Computed values

tetragonal Ca2LaBi5 (space group I4/mmm) was studied in r2SCAN+rVV10, where its unscreened plasma energy of free electrons equals 4.84 eV, its least unscreened plasma energy over polarisations equals 4.28 eV, its lowest plasmon equals 12.07 eV, its plasmonic quality −ε1/ε2 at 633 nm equals 0.29, its sunlight absorbed by an opaque piece equals 41 % and its daylight through a 10 nm film equals 30 %.
Within DFT-r2SCAN, tetragonal V4Mn5Fe (space group P4/mmm) is found to have a unscreened plasma energy of free electrons of 3.39 eV, a least unscreened plasma energy over polarisations of 2.53 eV, a lowest plasmon of 15.90 eV, a sunlight absorbed by an opaque piece of 45 %, a daylight through a 10 nm film of 24 % and a width of hyperbolic range of 0.00 eV.
Within DFT-r2SCAN, tetragonal ZrPd7Sn2 (space group I4/mmm) is found to have a unscreened plasma energy of free electrons of 3.99 eV, a least unscreened plasma energy over polarisations of 3.58 eV, a plasmonic quality −ε1/ε2 at 633 nm of 0.05, a sunlight absorbed by an opaque piece of 41 %, a daylight through a 10 nm film of 15 % and a width of hyperbolic range of 0.00 eV.
Within DFT-r2SCAN, orthorhombic Sr2Pd2ZnAl (space group Ibam) is found to have a unscreened plasma energy of free electrons of 4.16 eV, a least unscreened plasma energy over polarisations of 2.08 eV, a lowest plasmon of 10.94 eV, a plasmonic quality −ε1/ε2 at 633 nm of 0.79, a sunlight absorbed by an opaque piece of 32 % and a daylight through a 10 nm film of 39 %.
tetragonal BaAl2Si2 (space group I4/mmm) was studied in DFT-r2SCAN, where its unscreened plasma energy of free electrons equals 6.36 eV, its least unscreened plasma energy over polarisations equals 2.07 eV, its lowest plasmon equals 12.54 eV, its sunlight absorbed by an opaque piece equals 38 %, its daylight through a 10 nm film equals 22 % and its width of hyperbolic range equals 0.83 eV.
ZrInBi (space group I4/mmm) was studied in r2SCAN+rVV10, where its unscreened plasma energy of free electrons equals 3.42 eV, its least unscreened plasma energy over polarisations equals 2.33 eV, its lowest plasmon equals 14.74 eV, its sunlight absorbed by an opaque piece equals 43 %, its daylight through a 10 nm film equals 20 % and its width of hyperbolic range equals 0.00 eV.
trigonal Bi4CuTe7 (space group P-3m1) was studied in r2SCAN+rVV10, where its unscreened plasma energy of free electrons equals 1.60 eV, its least unscreened plasma energy over polarisations equals 0.91 eV, its lowest plasmon equals 16.53 eV, its sunlight absorbed by an opaque piece equals 42 %, its daylight through a 10 nm film equals 9 % and its width of hyperbolic range equals 0.00 eV.
Within DFT-r2SCAN, orthorhombic InGaRhS4 (space group Imma) is found to have a unscreened plasma energy of free electrons of 2.30 eV, a least unscreened plasma energy over polarisations of 1.98 eV, a lowest plasmon of 18.04 eV, a sunlight absorbed by an opaque piece of 68 %, a daylight through a 10 nm film of 59 % and a width of hyperbolic range of 0.00 eV.
orthorhombic Ti3Ru4Ge (space group Pmmm) was studied in DFT-r2SCAN, where its unscreened plasma energy of free electrons equals 2.42 eV, its least unscreened plasma energy over polarisations equals 1.97 eV, its lowest plasmon equals 12.03 eV, its sunlight absorbed by an opaque piece equals 44 %, its daylight through a 10 nm film equals 11 % and its width of hyperbolic range equals 0.00 eV.
Within DFT-r2SCAN, orthorhombic Ba8IrPt2Au (space group Cmmm) is found to have a unscreened plasma energy of free electrons of 1.71 eV, a least unscreened plasma energy over polarisations of 1.58 eV, a lowest plasmon of 6.91 eV, a plasmonic quality −ε1/ε2 at 633 nm of 0.40, a sunlight absorbed by an opaque piece of 53 % and a daylight through a 10 nm film of 51 %.
Within DFT-r2SCAN, hexagonal Sr3Ca2Al5Sn (space group P-6m2) is found to have a unscreened plasma energy of free electrons of 2.62 eV, a least unscreened plasma energy over polarisations of 2.56 eV, a lowest plasmon of 11.72 eV, a sunlight absorbed by an opaque piece of 46 %, a daylight through a 10 nm film of 22 % and a width of hyperbolic range of 0.00 eV.
Within DFT-r2SCAN, monoclinic Au8InSi2 (space group C2/m) is found to have a unscreened plasma energy of free electrons of 5.07 eV, a least unscreened plasma energy over polarisations of 4.80 eV, a plasmonic quality −ε1/ε2 at 633 nm of 0.58, a sunlight absorbed by an opaque piece of 30 %, a daylight through a 10 nm film of 22 % and a width of hyperbolic range of 0.00 eV.
Within DFT-r2SCAN, hexagonal ScHf2Ti3 (space group P-62m) is found to have a unscreened plasma energy of free electrons of 3.01 eV, a least unscreened plasma energy over polarisations of 2.63 eV, a lowest plasmon of 9.30 eV, a sunlight absorbed by an opaque piece of 41 %, a daylight through a 10 nm film of 17 % and a width of hyperbolic range of 0.00 eV.
Within DFT-r2SCAN, tetragonal Ni4RuAl5 (space group P4/mmm) is found to have a unscreened plasma energy of free electrons of 5.44 eV, a least unscreened plasma energy over polarisations of 4.15 eV, a lowest plasmon of 19.96 eV, a plasmonic quality −ε1/ε2 at 633 nm of 0.04, a sunlight absorbed by an opaque piece of 39 % and a daylight through a 10 nm film of 35 %.
rhombohedral Ca2In17 (space group R-3m) was studied in DFT-r2SCAN, where its unscreened plasma energy of free electrons equals 4.62 eV, its least unscreened plasma energy over polarisations equals 4.51 eV, its lowest plasmon equals 11.15 eV, its plasmonic quality −ε1/ε2 at 633 nm equals 1.4, its sunlight absorbed by an opaque piece equals 18 % and its daylight through a 10 nm film equals 17 %.
orthorhombic La2Pd2In (space group Cmmm) was studied in DFT-r2SCAN, where its unscreened plasma energy of free electrons equals 3.57 eV, its least unscreened plasma energy over polarisations equals 2.88 eV, its lowest plasmon equals 11.02 eV, its plasmonic quality −ε1/ε2 at 633 nm equals 0.08, its sunlight absorbed by an opaque piece equals 46 % and its daylight through a 10 nm film equals 33 %.
Within DFT-r2SCAN, tetragonal LaPd2Al2 (space group I4/mmm) is found to have a unscreened plasma energy of free electrons of 5.41 eV, a least unscreened plasma energy over polarisations of 5.20 eV, a lowest plasmon of 12.76 eV, a plasmonic quality −ε1/ε2 at 633 nm of 0.79, a sunlight absorbed by an opaque piece of 30 % and a daylight through a 10 nm film of 46 %.
tetragonal Sr2CaAg4Zn3 (space group P-4m2) was studied in DFT-r2SCAN, where its unscreened plasma energy of free electrons equals 4.16 eV, its least unscreened plasma energy over polarisations equals 3.47 eV, its lowest plasmon equals 8.97 eV, its plasmonic quality −ε1/ε2 at 633 nm equals 1.4, its sunlight absorbed by an opaque piece equals 24 % and its daylight through a 10 nm film equals 37 %.
Within DFT-r2SCAN, hexagonal YPtZn (space group P-62m) is found to have a unscreened plasma energy of free electrons of 3.87 eV, a least unscreened plasma energy over polarisations of 3.25 eV, a lowest plasmon of 13.11 eV, a plasmonic quality −ε1/ε2 at 633 nm of 0.37, a sunlight absorbed by an opaque piece of 39 % and a daylight through a 10 nm film of 34 %.
Within DFT-r2SCAN, orthorhombic SrGe (space group Cmcm) is found to have a unscreened plasma energy of free electrons of 2.18 eV, a least unscreened plasma energy over polarisations of 1.45 eV, a lowest plasmon of 12.19 eV, a sunlight absorbed by an opaque piece of 62 %, a daylight through a 10 nm film of 33 % and a width of hyperbolic range of 0.14 eV.
Within DFT-r2SCAN, Ni5Pd4 (space group I4/mmm) is found to have a unscreened plasma energy of free electrons of 6.30 eV, a plasmonic quality −ε1/ε2 at 633 nm of 0.91, a sunlight absorbed by an opaque piece of 26 %, a daylight through a 10 nm film of 23 %, a width of hyperbolic range of 0.00 eV and a mean interband ε2 from 800 to 2500 nm of 43.
Within r2SCAN+rVV10, Ba2Ca2Sb2F (space group I4/mmm) is found to have a unscreened plasma energy of free electrons of 1.34 eV, a least unscreened plasma energy over polarisations of 1.12 eV, a lowest plasmon of 9.48 eV, an interband onset of 0.41 eV, a sunlight absorbed by an opaque piece of 71 % and a daylight through a 10 nm film of 53 %.
V5SiC2 (space group I4/mcm) was studied in DFT-r2SCAN, where its unscreened plasma energy of free electrons equals 3.38 eV, its least unscreened plasma energy over polarisations equals 3.13 eV, its sunlight absorbed by an opaque piece equals 42 %, its daylight through a 10 nm film equals 21 % and its mean interband ε2 from 800 to 2500 nm equals 43.
monoclinic Sr2Pd2As (space group C2/m) was studied in r2SCAN+rVV10, where its unscreened plasma energy of free electrons equals 2.31 eV, its least unscreened plasma energy over polarisations equals 1.00 eV, its lowest plasmon equals 10.92 eV, its sunlight absorbed by an opaque piece equals 52 %, its daylight through a 10 nm film equals 37 % and its width of hyperbolic range equals 0.06 eV.